| Formula | System | Theory | Remark | Result |
|---|---|---|---|---|
| bare W(110) | reaction Mo(PhEt)2 → C16H19Mo* + H* (by C-H scission; Mo(PhEt)2 = bis(ethylbenzene)molybdenum) at a full inhibitor layer of butanethiol (bound by BuSH → C4H9S* + ½ H2; 6.1 per nm²), 1.48 nm² cell, gas at 10 Pa | transition-state theory on r²SCAN+rVV10 | not checked against measurements; a structure isn't fully relaxed; from a constrained structure, not a true saddle; the final products' energy is unknown; the inhibitors move aside, over an unknown barrier; with estimated vibrations | log10 of the net rate per site in s⁻¹ at 150 °C, for this reaction in the absence of competing ones -66.4; log10 of the net rate per site in s⁻¹ at 250 °C, for this reaction in the absence of competing ones -54.3; log10 of the net rate per site in s⁻¹ at 350 °C, for this reaction in the absence of competing ones -46.0 |
| clean (0001) surface of ruthenium | bis(cyclopentadienyl)nickel adsorbed on a full inhibitor layer of (dimethylamino)trimethylsilane (bound by SiMe3(NMe2) → SiC5H14N* + ½ H2; 1.9 per nm²), 1.57 nm² supercell, gas pressure 10 Pa | transition-state theory on rev-vdW-DF2//r²SCAN+rVV10 | not checked against measurements; with estimated vibrations | log10(equilibrium coverage) of the molecularly adsorbed species at 250 °C, as a fraction of sites and with reactions neglected -9.4 |
| amorphous HfO2 with 6.7 OH per nm² | reaction C7H5O2* + H* → PhCOOH at a full inhibitor layer of benzoic acid (bound by PhCOOH + OH* → C7H5O2* + H2O; 5.0 per nm²), 1.19 nm² cell | transition-state theory on r²SCAN+rVV10 | this method missed its lab check on layers' densities and losses; one patch of a glass that a learned potential made | log10 k_des (k_des in s⁻¹) for the gaseous product at 250 °C 8.8 |
| bare (100) face of TiN | reaction [C6H6N]* + ZrCl4 → Cl* + [C6H6N]ZrCl3 at a full inhibitor layer of aniline (bound by aniline → C6H6N* + ½ H2; 4.5 per nm²), simulation cell cross-section 1.78 nm² | rev-vdW-DF2//r²SCAN+rVV10 | not checked against measurements | net reaction energy with reactants and products at infinite separation 0.76 eV |